TiGeN2O (space group Cc, #9) / WC / computed VBM–CBM gap 2.6 eV